Simulation summary

* amorphous phase of In-Ga-Zn-O with 1:4:1 cation stoichiometry, Ga atom (neighbours O at 1.89, 1.93, 1.95, 2.01 and 2.28 Å; H at 1.77 Å; nearest metal Ga at 2.97 Å; 1.77 Å from the defect) at interstitial H (charge -1; as H on metal; nearest metals Ga at 1.8 Å, In at 1.9 Å, Ga at 2.2 Å, Ga at 3.2 Å and Ga at 3.3 Å): LAK ΔSCF on r2SCAN geometries (remark: not checked against measurements; a learned potential made the glass; usually not the lowest form at this charge; includes a lasting rearrangement of the glass; without the cell's charged background, about 0.2 eV higher per unit of positive charge) Ga 2p core-level binding energy shift relative to the Ga average in the defect-free film -0.29 eV
* Zn4SeS3 (P-43m), Sc on Zn's site, an ordered alloy, with the pure elements as reservoirs: r2SCAN with HSE06 band edges (remark: not checked against measurements) midgap formation energy -1.83 eV, thermodynamically stable charge state at EF = E_VBM + Eg/2 1 e
* oxygen vacancy in amorphous In–Zn–O (In:Zn = 1:2), number of atoms: 156, sample index: 1: HSE06 + transition-state theory with r2SCAN prefactors (remark: a learned potential made the glass; not checked against measurements) log10 D0 (cm²/s), q = +2, 100–400 °C -1.5
* bixbyite indium oxide (Ia-3, cubic), magnesium-for-indium substitution adjacent to interstitial fluorine (Mg_In–F_i), charge -1, spin 1/2, on the In site with 6 O at a mean 2.18 Å, about C1 symmetry, nucleus: In with 6 O at 2.12 to 2.25 Å, 3.52 Å from the atom with the most spin: r2SCAN on HSE06 geometries (remark: a lower, rearranged state exists; the isotropic part lacks core polarization) ¹¹⁵In isotropic hyperfine constant -20.2 MHz, anisotropic ¹¹⁵In hyperfine interaction constant b (A∥ = a + 2b) 0.56 MHz
* tetragonal P42/nmc ZrO2 with Al substituting 12.5% of the cation sites and charge-compensating vacancies on 3.12% of the O sites, on a (111) polar-phase template at 0% epitaxial strain, in its own energetically favored orientation, one Zr28Al4O62 quasirandom configuration: r2SCAN+rVV10 (remark: the tetragonal cell is distorted, and is tetragonal only on average) theoretical density 5.693 g/cm3, effective polar vibrational mode frequency 278 1/cm
* Al3Ti (I4/mmm), free-standing 3.21 nm thick (001) film, D022 structure, 15 atomic layers, both faces Al-terminated: r2SCAN meta-GGA (remark: this method missed its lab check on elements' work functions) work function 4.20 eV
* the reaction CH3NH* → CH3N* + H* on Al-terminated D023-ZrAl3(110): RPBE//rev-vdW-DF2 (remark: not checked against measurements) ΔrE for separately adsorbed species 0.45 eV
* a regular Si-Si bond with added H and F near the interface of SiO2 on Si(001) (model 3), 1.6 Å into the Si from interface 1: HSE06 hybrid DFT (remark: one site in one model; its depth differs with its charge; not checked against measurements) energy of the passivation reaction with H2 and F2 molecules as atom reservoirs, Fermi level at the mid-gap of Si, exothermic < 0 -3.66 eV, passivation reaction energy (negative if exothermic) from HF (Fermi level at mid-gap of Si) -0.76 eV
* aqueous cleavage of the Si-O bond of Si(CH3)(OH)2-OSiH3 (a cluster model of a low-k organosilicate) by H2O2 (keeping its O-O bond), 3 added explicit waters, c(etchant) = 1 mol/L, along the associative path: r2SCAN-D4/SMD//B3LYP-D4 (remark: this method missed its lab check) ΔG of the reactant complex vs. separated reactants (25 °C) 13.1 kJ/mol, ΔG(INT1, adduct) at 25 °C relative to separated reactants 84.6 kJ/mol, G_rel of intermediate 2 (adduct, 25 °C, reference: reactants at infinite separation) 77.3 kJ/mol, relative Gibbs energy of TS3 (Si-O scission, 25 °C, separated reactants = 0) 80.1 kJ/mol, Gibbs energy ΔG of the post-reactive complex relative to the reactants at infinite separation (25 °C) 32.5 kJ/mol
* Ru substituting for Cu at the (211) twin boundary in θ-CuAl2, substituting for Cu 2.8 Å from the boundary plane, one solute atom per 0.74 nm²: r2SCAN meta-GGA (remark: not checked against measurements) E_seg vs. substitutional solute in bulk CuAl2 (E_seg < 0: segregation favored) -0.32 eV
* InAl3As4 (P-43m), C on In's site, an ordered alloy: HSE06 hybrid DFT nearest-neighbour distance dNN of C (neighbour: As), charge +1 2.10 Å, C dopant offset from the lattice site at q = +1 0.04 Å, nearest-neighbour distance dNN of C (neighbour: As), charge 0 2.16 Å, C dopant offset from the lattice site at q = 0 0.02 Å, nearest-neighbour distance dNN of C (neighbour: As), charge -1 2.23 Å, C dopant offset from the lattice site at q = -1 0.01 Å
* Cd(OH)(H2O)2–TeH + H3O⁺(aq) (Cd–Te acid hydrolysis, CdTe cluster model), hydrolytic pathway, 1 M etchant, 3 added explicit waters: ωB97M-V/SMD//B3LYP-D4 (remark: this method missed its lab check; the metal has fewer neighbors than in many solids, so may react far more easily than its film; the metal may hold too few waters; ωB97M-V's barriers on metals are below measured ones) free energy of activation ΔG_act (25 °C, max. rise from reactants or any prior minimum) 46.6 kJ/mol, log10 of the per-bond transition state theory rate in s⁻¹ at 25 °C in 1 M etchant 4.6